{"formula": "free-standing HfO2 slab (parent phase: monoclinic P21/c, orientation: (-101), cation layers: 8)", "case": "at +1.5% biaxial strain, bare", "xc": "HSE06 on r2SCAN+rVV10 geometries", "remark": "not checked against measurements; the k-mesh can miss a band edge", "electron affinity (from the bulk band edge, mean of both faces) [eV]": 1.54}
{"formula": "V–Pd pair (neutral atoms, isolated)", "case": "lowest electronic state found, head-on collision, by centre-of-mass energy", "xc": "scalar-relativistic MP2", "remark": "not checked against measurements; less sure, as one determinant describes the pair poorly", "distance of closest approach (at 1 eV) [Å]": 1.689}
{"formula": "gas-phase ion-pair formation e⁻ + AlMe3(PMe3) → AlMe3⁻ + PMe3⁺ + e⁻", "xc": "B2GP-PLYP-D3(BJ)//ωB97X-D3(BJ)", "remark": "not checked against measurements", "thermochemical threshold energy at 0 K [eV]": 8.76}
{"formula": "silicon", "sg": "P63/mmc", "case": "B on Si's site at the I3 (T2) stacking fault on (0001), charge -1, relative to its site in the bulk", "xc": "HSE06 on r2SCAN geometries (VASP)", "remark": "not checked against measurements", "site energy (1.2 Å from the fault's middle, in hexagonal stacking) [eV]": -0.012, "site energy (2.0 Å from the fault's middle, in cubic stacking) [eV]": -0.041, "site energy (4.3 Å from the fault's middle, in cubic stacking) [eV]": -0.041}